Q: What does PBE0@PBE give for hydrogen sulphide (H2S) (P42nm)?
A: The computed smallest direct gap is 6.537 eV.

Task: estimate the HSEsol result for kyanite (Al2SiO5) (P-1) (at 4.5 GPa).
Answer: computed smallest direct gap 7.997 eV
As measured, Al2SiO5 (kyanite, P-1) at ambient pressure has a band gap of 9.4 eV (300 K, normal-incidence specular reflectance).

Q: What does HSE06@PBE give for GeSi2O6 (C222) (-1.5% biaxial strain in the (001) plane)?
A: The computed smallest direct gap is 6.593 eV.

Q: What does HSE06 hybrid DFT give for Al4PAs3 (Amm2) (-1.6% biaxial strain in the (001) plane)?
A: The computed smallest direct gap is 2.199 eV.